DFT results

Formula & System & Method & d_min(P-W) at the P solute [Å] & Bader partial charge of the P impurity atom [e] & V_Vor(P solute) [Å^3] \\
\hline
P-doped Σ7 (321)[-111] symmetric tilt grain boundary in bcc W & most energetically favourable site, 1 impurity atom per 0.94 nm² & r²SCAN & 2.29 & -1.23 & 13.7 \\